Calculated properties

Crystal & Symmetry & System & Theory & Remark & Average volume per atom [Å^3/atom] \\
\hline
TaAl$_4$ & R$\bar{3}$m & - & AM05 & - & 16.5 \\
HfZrLiZn & P4mm & - & r2SCAN meta-GGA & - & 18.1 \\
Zr$_3$Co$_6$AlIn$_2$ & Immm & - & HSE06 hybrid DFT & doubtful & 16.1 \\
PdPt$_2$TeS$_5$ & Cm & - & vdW-DF-cx & - & 19.3 \\
W2Ta2Si7Ge & I4mm & - & AM05 & - & 13.9 \\
Sc$_3$Au$_2$Cu & P4/mmm & - & DFT-LDA & - & 17.6 \\
BaY & Cmmm & - & MACE-MPA-0 (machine-learned potential) & - & 43.4 \\
HfZrRuZn & I4/mmm & - & PET-MAD-S 1.6 (machine-learned potential) & - & 17.6 \\
MgZr$_3$N & Pmmm & -1.2% [100] uniaxial strain & r2SCAN meta-GGA & - & 19.0 \\
ordered Cu$_3$Se$_{1.5}$S$_{0.5}$ & R3 & - & MACE-MPA-0 (machine-learned potential) & - & 17.0 \\
RuNi2Cu & P-6m2 & - & PET-OMat-S (machine-learned potential) & - & 12.0 \\
Cu$_2$TlAlS$_3$Se & P1 & - & HSE06 hybrid DFT & - & 21.2 \\
Rb$_2$SeF$_4$Br$_2$ & I4/mmm & - & vdW-DF3-opt2 & - & 25.4 \\
Al6P3SbAs2 & Cm & - & MACE-MPA-0 (machine-learned potential) & - & 22.9 \\
LaAt$_3$ & Cmcm & - & r²SCAN+D3(BJ) & - & 42.7 \\
Li$_6$BiSb & Pmmn & SL with (m, n) = (2, 2) & r2SCAN meta-GGA & - & 18.0 \\